Ti on Mg's site in MgO (Fm-3m) (charge +1, 1 unpaired electron) was studied in r²SCAN + T-matrix (remark: not checked against measurements; the defect's scattering is probably a little low; a charged defect's resonance can depend on the cell's size; leaves out scattering by the defect's spin or reorientation), where its frequency of the lowest phonon-scattering resonance, sharp or broad, determined from scattering phase shifts equals 13 THz. N on C's site with added H near the interface of nitrided SiO2 on the polar faces of 4H-SiC (1.4 Å deep on the 4H-SiC side of interface 1, nitrided SiO2/Si-face 4H-SiC(0001)) was studied in HSE (remark: one site in one model; this method missed its lab check), where its a_iso (29Si, atom with the most spin, q = -1) equals -728.9 MHz. Al(iPr-amd)(CH3)2 on the Al-terminated Ni2Al3(10-11) surface (iPr-amd: N,N'-diisopropylacetamidinate) was studied in rev-vdW-DF2 (remark: some starts fell apart, so it may be short-lived), where its minimum bond length from adsorbed-species carbon to surface aluminum equals 2.07 Å, its minimum bond length from adsorbed-species nitrogen to surface aluminum equals 2.04 Å, its maximum Al-C bond length within the adsorbate equals 2.47 Å, its d_max(C-C) within the adsorbate equals 1.53 Å, its aluminum–nitrogen bond length in the adsorbate equals 1.98 Å and its maximum C-N bond length within the adsorbate equals 1.58 Å. the gas-phase addition WOCl4 + HCOOH → W(HCOO)(OH)Cl4 was studied in transition-state theory with Eckart tunneling on CCSD(T)//ωB97X-D3(BJ) (remark: not checked against measurements; may be far slower at low pressure; its basis overbinds saddles with such heavy atoms, so the barrier is probably too low), where its log10 of the bimolecular rate constant in cm³/(molecule·s) at 100 °C (high-pressure limit) equals -23.4, its log10 of the bimolecular rate constant in cm³/(molecule·s) at 200 °C (high-pressure limit) equals -21.4, its log10 of the bimolecular rate constant in cm³/(molecule·s) at 300 °C (high-pressure limit) equals -20.1 and its log10 of the bimolecular rate constant in cm³/(molecule·s) at 400 °C (high-pressure limit) equals -19.1. the reaction MoHCp(CO)3* → MoH(cyclo[CCHCHCHCH])(CO)3* + H* on Mo(110) precovered with 9.1 CO per nm² (1.75 nm² cell) was studied in optB88-vdW//rev-vdW-DF2 (remark: the same calculation in rev-vdW-DF2 missed its lab check on clean surfaces' barriers; the barrier may be too high, as the path starts above the reactants' lowest state; a lower path, on which other bonds change too, may exist; it binds differently on the clean surface), where its change in apparent activation energy relative to the clean surface, both measured from the gas phase equals 2.40 eV. the aqueous cleavage of the Si-Ge bond of SiH2(GeH3)-GeH3 (a cluster model of SiGe) by F⁻ (1 further explicit water, etchant at 1 mol/L, associative path) was studied in PBE0-D3(BJ)/SMD//B3LYP-D4 (remark: this method missed its lab check; the change with temperature is unreliable; with so few waters the barrier may be far off; ωB97M-V's barriers for Ge and SiGe are far above those from measured etch rates), where its decadic logarithm of the Eyring–Polanyi rate per bond in s⁻¹ at 80 °C with etchant at 1 mol dm⁻³ equals 4.5. Within rev-vdW-DF2, the reaction Co(acac)2(g) + 4 SiH3Cl(g) → CoSi2(s) + 3/2 CH3CCC(CH3)O(g) + 2 SiCl2(g) + 5/2 CO(g) + 17/2 H2(g) (acac: acetylacetonate) (remark: this method missed its lab check, putting depositions too far uphill) is found to have an electronic reaction energy ΔEr of 7.52 eV, a reaction free energy at 200 °C with each gas at 1 bar of 0.11 eV, a reaction free energy at 300 °C with each gas at 1 bar of -1.21 eV and a reaction free energy at 400 °C with each gas at 1 bar of -2.54 eV. Within r²SCAN on HSE06 geometries, a Si dopant on a Ga site paired with H at an interstitial site in GaP (charge +1, spin 1/2, about C3v symmetry, nucleus: Si with 1 H at 1.63 Å and 3 P at 2.24 Å, part of the defect, 3.25 Å from the atom with the most spin) (remark: this charge is never the stable one) is found to have a Voronoi atomic spin population ρ of 0.220 electrons. Within rev-vdW-DF2, the band of the antisymmetric La-O stretch of OH bonded to three La (mixed with the bend of OH bonded to three La; 4 modes per cell) on hydroxylated hexagonal La2O3(0001), with 10.0 OH per nm² (1.2 nm² cell) (remark: one of several forms of this termination) is found to have an average length of the bonds undergoing the stretching vibration of 2.488 Å. An F atom (in F5Mo; bonded to Mo; accepting an H bond from O; one of 4 alike) of reacted MoF6 (split into F5MoO (with O from the slab, on In) and F (on In)) on hydroxylated bixbyite In2O3(111), with 3.4 bridging OH per nm² (coverage 0.56 per nm²) was studied in r²SCAN ΔSCF on r²SCAN+rVV10 geometries (remark: not checked against measurements; other products may be lower), where its F 1s binding-energy shift excluding final-state relaxation, relative to F bound to Mo in gaseous MoF6 equals -2.00 eV. the gas-phase abstraction Ir(cod)Cp + H → Ir(cyclo[CH2CH2CHCHCH2CHCHCH])Cp + H2 (cod: 1,5-cyclooctadiene) was studied in ωB97M-V//ωB97X-D3(BJ) (remark: this method missed its lab check on transition metals' reaction enthalpies), where its 298 K reaction enthalpy equals -46.7 kJ/mol, its molar Gibbs energy change on reaction at 100 °C and a pressure of 1 bar equals -57.3 kJ/mol, its molar Gibbs energy change on reaction at 200 °C and a pressure of 1 bar equals -60.5 kJ/mol, its molar Gibbs energy change on reaction at 300 °C and a pressure of 1 bar equals -63.8 kJ/mol and its molar Gibbs energy change on reaction at 400 °C and a pressure of 1 bar equals -67.1 kJ/mol. Within PBEsol on r²SCAN geometries, Bi diffusing by the vacancy mechanism in PtAl2 (Fm-3m) (substitutional on the Al site, paired with V_Al) (remark: not checked against measurements) is found to have a solute–vacancy binding energy (positive = attractive) of 0.50 eV. An Al dopant on a Si site in zinc-blende SiC (total spin moment of 1 μB in the 0 charge state and 0 μB in the -1 charge state) was studied in HISS (remark: from an extrapolated curve; such barriers missed their lab check, and real ones can be far lower), where its Marcus barrier for electron capture in charge state 0 equals 1.90 eV, its classical thermal barrier for hole capture from the 1D configuration-coordinate model, starting charge state -1 equals 0.00 eV and its Marcus activation energy for hole capture by the defect in charge state -1 equals 0.01 eV. diffusion of O along the coincidence interface between Ir(111) and Ti-terminated TiN(111) (coincidence-site match of 16:13 surface cells, θ = 13.9°, TiN strain 0.8%, 0.8%) was studied in GGA-PBEsol (remark: the same calculation in r2SCAN missed its lab check; an idealized interface), where its relative stability of the O interstitial (energy above the lowest-energy O state there) equals 0.00 eV. An O atom (bonded to C, and to Ga of the surface) of intact adsorbed Mo(CO)6 on clean GaN(10-10) surface (adsorbed at an areal density of 1.01/nm²) was studied in PBEsol ΔSCF on r²SCAN+rVV10 geometries (remark: not checked against measurements), where its ΔEB(O 1s) vs. O bonded to C in gas-phase molybdenum hexacarbonyl equals -2.82 eV. the gas-phase ligand exchange PtH2(MeCp)(CH3) + AlH3 → PtH3(MeCp) + AlH2(CH3) was studied in ωB97M-V//ωB97X-D3(BJ) (remark: not checked against measurements), where its 298 K reaction enthalpy equals -69.6 kJ/mol, its molar Gibbs energy change on reaction at 100 °C and a pressure of 1 bar equals -80.6 kJ/mol, its molar Gibbs energy change on reaction at 200 °C and a pressure of 1 bar equals -83.6 kJ/mol, its molar Gibbs energy change on reaction at 300 °C and a pressure of 1 bar equals -86.6 kJ/mol and its molar Gibbs energy change on reaction at 400 °C and a pressure of 1 bar equals -89.6 kJ/mol. *CoH(PF3)4 → *CoH(PF3)3 + *PF3 on CoSi(100) (Co/Si-terminated, Si precoverage 14.1 nm⁻²) (lateral cell area: 1.56 nm²) was studied in r²SCAN+rVV10//rev-vdW-DF2 (remark: the same calculation in rev-vdW-DF2 missed its lab check on clean surfaces' barriers; the slab's lower magnetic state isn't used), where its activation barrier relative to the adsorbed reactant equals 1.44 eV and its Ea,app (from the gas-phase reactant) equals 0.74 eV. Within optB88-vdW on rev-vdW-DF2 geometries, an ordered monolayer of the aminosilane C10H16F9NSi (O-H* + R-SiMe2(NMe2) → O-SiMe2R* + HNMe2, R = 1H,1H,2H,2H-perfluorohexyl) on α-SiO2(0001) (quartz) bearing 9.7 geminal Si-OH groups per nm² (packing density 3.25 molecules/nm², 2 per supercell) (remark: this kind of calculation missed its lab check; such changes were mostly too negative) is found to have a work function change upon coating (vacuum level shift, no band bending) of 0.36 eV. Within rev-vdW-DF2, H2* → 2 H* on silicon-terminated NiSi2(111) precovered with 13.0 nickel atoms per square nanometre (lateral cell area: 1.15 nm²) is found to have a H···H distance in the TS, breaking bond of 1.78 Å, an imaginary frequency of the transition state (magnitude, rigid slab) of 201 1/cm, a net charge on the adsorbate at the saddle point (Bader partitioning) of -0.27 e and a zero-point energy correction to the forward activation energy of -0.09 eV. Within r²SCAN ΔSCF, an O atom (neighbours Zn at 1.93 Å (which has 4 O), Zn at 1.98 Å (4 O), Zn at 1.99 Å (4 O), In at 2.39 Å (5 O); 2.51 Å from the defect) at interstitial H (charge -1; as H on metal; nearest metals In at 1.8 Å, In at 2.1 Å, Zn at 2.2 Å, Zn at 2.4 Å and Zn at 3.2 Å) in a-InGaZnO (In:Ga:Zn = 1:1:4) (remark: not checked against measurements; a learned potential made the glass; usually not the lowest form at this charge; without the cell's charged background, about 0.2 eV higher per unit of positive charge) is found to have an oxygen 1s core-level binding energy minus its mean value in the film without defects of -0.41 eV. As on Ga's site next to S on As's site in zinc-blende GaAs (F-43m) (charge +1, C3v symmetry) was studied in RPBE at r²SCAN's lattice, where its mean bond length d_S–Ga from the defect S to its 3 nearest Ga atoms (64-atom host supercell, 1×1×1 k-mesh) equals 2.364 Å. Within collision-limit rate theory on CCSD(T)//ωB97X-D3(BJ), the exchange reaction TiHF3(g) + BH3(g) → TiH2F2(g) + BH2F(g) (remark: not checked against measurements; no saddle was found, and the real rate may be far lower; the pair may be trapped as a complex) is found to have a log10 of an upper limit on the rate constant (cm³ molecule⁻¹ s⁻¹) at 100 °C in the high-pressure limit of -18.2, a log10 of an upper limit on the rate constant (cm³ molecule⁻¹ s⁻¹) at 200 °C in the high-pressure limit of -16.1, a log10 of an upper limit on the rate constant (cm³ molecule⁻¹ s⁻¹) at 300 °C in the high-pressure limit of -14.7 and a log10 of an upper limit on the rate constant (cm³ molecule⁻¹ s⁻¹) at 400 °C in the high-pressure limit of -13.8. Within HSE, a Hf dopant on an Al site paired with a Hf dopant on an Al site in theta-Al2O3 (C2/m) (most stable geometry for each charge state) (remark: not checked against measurements) is found to have a defect relaxation volume for q = 0 of 21.1 Å3, a slope of the defect formation energy versus biaxial strain in the (001) plane (tensile positive) for charge state 0 of -437 meV/% and a strain derivative of the defect formation energy under uniaxial tension along [100], charge state 0 of -51 meV/%. Within RPBE//r²SCAN+rVV10, the reaction Al(NH3)* + 3 F* → Al vacancy + AlF3(NH3)(g) at a top Al atom (originally bonded to 5 F) on amorphous AlF3 (1.39 nm² cell) (remark: not checked against measurements; a state may be metastable; one site of one small amorphous model) is found to have an E_des of the etch product of 2.00 eV.